First-principles data

Q: What does r2SCAN+rVV10 with HSE06 band edges give for MgGeAs2(110) covered by LaSe(100), lattice match 2 (remark: this method failed a lab check: a barrier's change between two metals on one substrate)?
A: The Schottky barrier to the conduction band is 0.474 eV and the Schottky barrier to the valence band is 1.04 eV.

Q: What does r2SCAN+rVV10 with HSE06 band edges give for a film of GaSe(0001) [P6_3/mmc] on K2O(111)?
A: The valence band offset (GaSe relative to K2O) is -0.794 eV and the conduction band offset (GaSe relative to K2O) is -2.22 eV.

Task: estimate the r²SCAN result for the (1 0 1) facet of orthorhombic MnFeGa in Pnma, No. 62.
Answer: surface energy σ 1.7 J/m2

Q: What does r2SCAN+rVV10 give for W5Si3(100) grown on Sc2O3(100) (remark: this method failed a lab check: work of separation)?
A: The work of interfacial separation is 2.04 J/m2.

Task: estimate the r2SCAN+rVV10 result for LiH(100) grown on Ge(100), lattice match 2.
Answer: work of interfacial separation 0.498 J/m2, d_min (film–substrate) 1.60 Å and dipole-induced potential shift at the interface -1.03 eV

Task: estimate the r2SCAN+rVV10 result for TiN(100) grown on NaBr(100).
Answer: d_min (film–substrate) 3.14 Å and dipole-induced potential shift at the interface 0.664 eV

Task: estimate the r2SCAN+rVV10 with HSE06 band edges result for a film of Cu2SiSe3(010) on AlP(110).
Answer: valence band offset (Cu2SiSe3 relative to AlP) 1.09 eV and conduction band offset (Cu2SiSe3 relative to AlP) 0.236 eV

Q: What does r²SCAN give for orthorhombic VRh2 in Pnma, No. 62?
A: The E_form is -0.4 eV atom⁻¹.

Q: What does r2SCAN+rVV10 with HSE06 band edges give for monolayer CaI2 stacked on monolayer SiH?
A: The conduction band offset (CaI2 relative to SiH) is 0.226 eV.

Q: What does r2SCAN+rVV10 give for LaScO3(001) grown on Ge(110), lattice match 2?
A: The work of interfacial separation is 1.35 J/m2, the d_min (film–substrate) is 1.92 Å and the dipole-induced potential shift at the interface is -1.81 eV.

Q: What does r2SCAN+rVV10 with HSE06 band edges give for a film of Ca4As2O(001) on Ca2AsI(0001), lattice match 2?
A: The valence band offset (Ca4As2O relative to Ca2AsI) is 1.39 eV and the conduction band offset (Ca4As2O relative to Ca2AsI) is 1.14 eV.

Q: What does a dielectric-dependent hybrid with spin–orbit coupling give for Ba0.5Pb0.5SnO3/SrZrO3 on a (001) SrZrO3 substrate (remark: this method failed a lab check: barrier for electrons)?
A: The conduction band offset (SrZrO3 relative to Ba0.5Pb0.5SnO3) is 2.54 eV.

Task: estimate the a dielectric-dependent hybrid with spin–orbit coupling result for CaZrO3/LaAl0.5Sc0.5O3 on a (001) SrTiO3 substrate (remark: this method failed a lab check: barrier for electrons).
Answer: conduction band offset (LaAl0.5Sc0.5O3 relative to CaZrO3) 0.660 eV

Task: estimate the r2SCAN+rVV10 with HSE06 band edges result for a film of BeS(110) on Sr2Si(100).
Answer: valence band offset (BeS relative to Sr2Si) -3.23 eV and conduction band offset (BeS relative to Sr2Si) 0.0527 eV

Q: What does r2SCAN+rVV10 give for Hf(0001) grown on TiAl(101)?
A: The work of interfacial separation is 3.73 J/m2, the d_min (film–substrate) is 2.73 Å and the Φ(Hf) − Φ(TiAl) is 0.117 eV.

Q: What does r²SCAN give for Ru3Ba on amorphous Al2O3 (remark: a learned potential made the glass; this method failed a lab check: effective work function on HfO₂)?
A: The effective work function (EWF) is 3.36 eV.